Calculated properties

## bare monoclinic ZrO2(-111), surface Zr atom (bonded to 6 O, and to Cl of the adsorbate; 1.3 Å below the adsorbate-free surface's top heavy atom; one of 4 alike) beside reacted SiMeCl3 (split into CH3Cl2Si (on O and Zr) and Cl (on Zr)), coverage 0.75 per nm²
HSE06 ΔSCF on r2SCAN+rVV10 geometries results
remark: its lab check passed, but had no case like this; other products may be lower; less sure for a transition metal in a compound
Zr 3d5/2 binding energy shift relative to the substrate peak: 0.08 eV